Calculated properties

compound & space group & system & method & result \\
\hline
ScCo4Zn & F-43m, No. 216 & +1.5% uniaxial strain along [111] & r²SCAN & wavenumber of the lowest-lying optical phonon at the Brillouin zone centre (negative if imaginary) 126.0 cm^-1 \\
LaPtNiSi & R3m & - & r²SCAN & in-plane ρλ product 10.43 10⁻¹⁶ Ω m²; bulk resistivity × MFP, c direction 31.11 10⁻¹⁶ Ω m² \\